Crystal  System  Method  Enthalpy of formation [eV atom⁻¹]
Mo$_3$WTe$_8$ (molybdenum tungsten telluride)  free-standing 2D crystal  DFT-PBEsol  -0.2